First-principles data

Formula & Case & Functional & Result \\
\hline
isolated neutral Kr–Sb diatomic system & best candidate found for the electronic ground state & scalar-relativistic r²SCAN & highest occupied molecular orbital (HOMO) energy at r = 1.3 Å -3.26 eV; highest occupied molecular orbital (HOMO) energy at r = 1.4 Å -3.29 eV; highest occupied molecular orbital (HOMO) energy at r = 1.5 Å -3.33 eV; highest occupied molecular orbital (HOMO) energy at r = 1.6 Å -3.38 eV; highest occupied molecular orbital (HOMO) energy at r = 1.8 Å -3.51 eV; highest occupied molecular orbital (HOMO) energy at r = 2 Å -3.63 eV \\
an isolated pair of neutral Rh and La atoms & lowest electronic state found & scalar-relativistic r²SCAN & highest occupied molecular orbital (HOMO) energy at r = 0.35 Å -4.95 eV; highest occupied molecular orbital (HOMO) energy at r = 0.4 Å -4.61 eV; highest occupied molecular orbital (HOMO) energy at r = 0.45 Å -3.91 eV; highest occupied molecular orbital (HOMO) energy at r = 0.5 Å -4.33 eV; highest occupied molecular orbital (HOMO) energy at r = 0.6 Å -5.35 eV; highest occupied molecular orbital (HOMO) energy at r = 0.7 Å -3.68 eV \\
isolated neutral K–La diatomic system & best candidate found for the electronic ground state & scalar-relativistic r²SCAN & highest occupied molecular orbital (HOMO) energy at r = 0.25 Å -5.63 eV; highest occupied molecular orbital (HOMO) energy at r = 0.3 Å -4.80 eV; highest occupied molecular orbital (HOMO) energy at r = 0.35 Å -4.45 eV; highest occupied molecular orbital (HOMO) energy at r = 0.4 Å -3.59 eV; highest occupied molecular orbital (HOMO) energy at r = 0.45 Å -3.76 eV; highest occupied molecular orbital (HOMO) energy at r = 0.5 Å -2.10 eV \\
isolated neutral Cu–Pt diatomic system & best candidate found for the electronic ground state & scalar-relativistic r²SCAN & highest occupied molecular orbital (HOMO) energy at r = 1.4 Å -4.59 eV; highest occupied molecular orbital (HOMO) energy at r = 1.5 Å -4.76 eV; highest occupied molecular orbital (HOMO) energy at r = 1.6 Å -4.86 eV; highest occupied molecular orbital (HOMO) energy at r = 1.8 Å -5.01 eV; highest occupied molecular orbital (HOMO) energy at r = 2 Å -4.85 eV; highest occupied molecular orbital (HOMO) energy at r = 2.2 Å -4.75 eV \\
isolated neutral V–W diatomic system & best candidate found for the electronic ground state & scalar-relativistic r²SCAN & highest occupied molecular orbital (HOMO) energy at r = 0.7 Å -2.40 eV; highest occupied molecular orbital (HOMO) energy at r = 0.8 Å -2.88 eV; highest occupied molecular orbital (HOMO) energy at r = 0.9 Å -3.01 eV; highest occupied molecular orbital (HOMO) energy at r = 1 Å -3.03 eV; highest occupied molecular orbital (HOMO) energy at r = 1.1 Å -3.05 eV; highest occupied molecular orbital (HOMO) energy at r = 1.2 Å -3.15 eV \\
isolated neutral S–V diatomic system & best candidate found for the electronic ground state & scalar-relativistic r²SCAN & highest occupied molecular orbital (HOMO) energy at r = 0.5 Å -4.02 eV; highest occupied molecular orbital (HOMO) energy at r = 0.6 Å -5.19 eV; highest occupied molecular orbital (HOMO) energy at r = 0.7 Å -5.02 eV; highest occupied molecular orbital (HOMO) energy at r = 0.8 Å -4.77 eV; highest occupied molecular orbital (HOMO) energy at r = 0.9 Å -4.58 eV; highest occupied molecular orbital (HOMO) energy at r = 1 Å -4.12 eV \\
isolated neutral Ar–Pb diatomic system & best candidate found for the electronic ground state & scalar-relativistic r²SCAN & highest occupied molecular orbital (HOMO) energy at r = 1.3 Å -3.74 eV; highest occupied molecular orbital (HOMO) energy at r = 1.4 Å -3.69 eV; highest occupied molecular orbital (HOMO) energy at r = 1.5 Å -3.64 eV; highest occupied molecular orbital (HOMO) energy at r = 1.6 Å -3.61 eV; highest occupied molecular orbital (HOMO) energy at r = 1.8 Å -3.61 eV; highest occupied molecular orbital (HOMO) energy at r = 2 Å -3.67 eV \\
isolated neutral Mg–Ga diatomic system & best candidate found for the electronic ground state & scalar-relativistic r²SCAN & highest occupied molecular orbital (HOMO) energy at r = 0.5 Å -6.35 eV; highest occupied molecular orbital (HOMO) energy at r = 0.6 Å -6.08 eV; highest occupied molecular orbital (HOMO) energy at r = 0.7 Å -5.51 eV; highest occupied molecular orbital (HOMO) energy at r = 0.8 Å -5.12 eV; highest occupied molecular orbital (HOMO) energy at r = 0.9 Å -5.10 eV; highest occupied molecular orbital (HOMO) energy at r = 1 Å -5.11 eV \\
isolated neutral Sc–Pt diatomic system & best candidate found for the electronic ground state & scalar-relativistic r²SCAN & highest occupied molecular orbital (HOMO) energy at r = 0.3 Å -4.54 eV; highest occupied molecular orbital (HOMO) energy at r = 0.35 Å -3.77 eV; highest occupied molecular orbital (HOMO) energy at r = 0.4 Å -4.74 eV; highest occupied molecular orbital (HOMO) energy at r = 0.45 Å -1.83 eV; highest occupied molecular orbital (HOMO) energy at r = 0.5 Å -2.44 eV; highest occupied molecular orbital (HOMO) energy at r = 0.6 Å -2.42 eV \\
isolated neutral Cl–Pd diatomic system & best candidate found for the electronic ground state & scalar-relativistic r²SCAN & highest occupied molecular orbital (HOMO) energy at r = 2 Å -5.87 eV \\
isolated neutral Na–Pt diatomic system & best candidate found for the electronic ground state & scalar-relativistic r²SCAN & highest occupied molecular orbital (HOMO) energy at r = 0.6 Å -5.39 eV; highest occupied molecular orbital (HOMO) energy at r = 0.7 Å -4.93 eV; highest occupied molecular orbital (HOMO) energy at r = 0.8 Å -4.29 eV; highest occupied molecular orbital (HOMO) energy at r = 0.9 Å -3.27 eV; highest occupied molecular orbital (HOMO) energy at r = 1 Å -2.93 eV; highest occupied molecular orbital (HOMO) energy at r = 1.1 Å -2.82 eV \\
isolated neutral Li–Ar diatomic system & best candidate found for the electronic ground state & scalar-relativistic r²SCAN & highest occupied molecular orbital (HOMO) energy at r = 2 Å -2.71 eV; highest occupied molecular orbital (HOMO) energy at r = 2.2 Å -2.76 eV; highest occupied molecular orbital (HOMO) energy at r = 2.4 Å -2.83 eV; highest occupied molecular orbital (HOMO) energy at r = 2.6 Å -2.91 eV; highest occupied molecular orbital (HOMO) energy at r = 2.8 Å -2.98 eV; highest occupied molecular orbital (HOMO) energy at r = 3 Å -3.05 eV \\